Computed values

compound & symmetry & system & theory & minimum Al–S interatomic distance in charge state +1 [Å] & off-center displacement of Al (charge state +1) [Å] & minimum Al–S interatomic distance in charge state 0 [Å] & off-center displacement of Al (charge state 0) [Å] & minimum Al–S interatomic distance in charge state -1 [Å] & off-center displacement of Al (charge state -1) [Å] \\
\hline
Ge4SeS3 & P-1 & Al on Ge's site, an ordered alloy, on the 2i site with 3 S neighbours at a mean 2.44 Å & r2SCAN+rVV10 & 2.25 & 0.70 & 2.33 & 0.27 & 2.36 & 0.15 \\